Calculated properties

[SevenNet-l3i5 (machine-learned potential)] tetragonal ordered Mg0.2Hg0.8Se0.4Te0.6 (I-4m2): minimum optical phonon frequency ω_min at the Γ point (imaginary modes negative) = 15.74 cm-1
[PET-MAD-S 1.6 (machine-learned potential)] tetragonal ordered Ga0.5Al0.5Se (I4/mcm): minimum optical phonon frequency ω_min at the Γ point (imaginary modes negative) = -48.78 cm-1